DFT results

[HSE06 (relaxed in HSE06)] one added water molecule (whole or as two hydroxyls) in amorphous In-Ga-Zn oxide (In:Ga:Zn = 2:1:1), at a site beside a void where it rests at charge 0 as two hydroxyls, with O bonded to Zn at 2.06 Å, In at 2.11 Å, and O bonded to Ga at 1.85 Å, Zn at 2.04 Å (remark: a learned potential made the glass; not checked against measurements, and a related check on crystals missed; one site in one model): total energy of the two-hydroxyl configuration minus that of the molecular configuration = -0.41 eV
[DD-PBE0] one excess H2O in molecular or dissociated (2 OH) form in a-InGaZnO (In/Ga/Zn = 2/1/3), at a site beside a void where it rests at charge 0 as two hydroxyls, with O bonded to Zn at 2.08 Å, In at 2.20 Å, In at 2.30 Å, and O bonded to Zn at 2.00 Å, Zn at 2.01 Å, Zn at 2.31 Å (remark: a learned potential made the glass; not checked against measurements, and a related check on crystals missed; one site in one model; includes a lasting rearrangement of the glass): total energy of the two-hydroxyl configuration minus that of the molecular configuration = -0.48 eV
[HSE06 (relaxed in HSE06)] one excess H2O in molecular or dissociated (2 OH) form in a-InGaZnO (In/Ga/Zn = 5/1/6), at a site beside a void where it rests at charge 0 as a whole molecule, with O bonded to Zn at 2.05 Å, Zn at 2.29 Å (remark: a learned potential made the glass; not checked against measurements, and a related check on crystals missed; one site in one model): total energy of the two-hydroxyl configuration minus that of the molecular configuration = 0.03 eV
[HISS] one H2O inserted into the amorphous InGaZnO4 network as either an intact molecule or a pair of hydroxyls, at a site beside a void where it rests at charge 0 as two hydroxyls, with O bonded to Zn at 1.92 Å, In at 2.11 Å, Zn at 2.24 Å, and O bonded to Ga at 1.96 Å, Zn at 2.17 Å, Ga at 2.20 Å (remark: a learned potential made the glass; not checked against measurements, and a related check on crystals missed; one site in one model): total energy of the two-hydroxyl configuration minus that of the molecular configuration = -0.77 eV
[r2SCAN meta-GGA] one added water molecule (whole or as two hydroxyls) in amorphous In-Ga-Zn oxide (In:Ga:Zn = 1:1:2), at a site beside a void where it rests at charge 0 as two hydroxyls, with O bonded to Ga at 1.88 Å, In at 2.18 Å, and O bonded to Zn at 1.99 Å, Ga at 2.06 Å, Zn at 2.09 Å (remark: a learned potential made the glass; not checked against measurements, and a related check on crystals missed; one site in one model): total energy of the two-hydroxyl configuration minus that of the molecular configuration = -0.49 eV
[r2SCAN meta-GGA] one added water molecule (whole or as two hydroxyls) in amorphous In-Ga-Zn oxide (In:Ga:Zn = 5:1:3), at a site beside a void where it rests at charge 0 as two hydroxyls, with O bonded to In at 2.15 Å, In at 2.31 Å, and O bonded to Zn at 2.25 Å, In at 2.35 Å, In at 2.42 Å (remark: a learned potential made the glass; not checked against measurements, and a related check on crystals missed; one site in one model; includes a lasting rearrangement of the glass): total energy of the two-hydroxyl configuration minus that of the molecular configuration = -1.22 eV
[HSE06 hybrid DFT] one excess H2O in molecular or dissociated (2 OH) form in a-InGaZnO (In/Ga/Zn = 1/3/2), at a site beside a void where it rests at charge 0 as two hydroxyls, with O bonded to Ga at 1.89 Å, Zn at 2.00 Å, Zn at 2.28 Å, and O bonded to Ga at 1.94 Å, Zn at 1.99 Å (remark: a learned potential made the glass; not checked against measurements, and a related check on crystals missed; one site in one model): total energy of the two-hydroxyl configuration minus that of the molecular configuration = -0.91 eV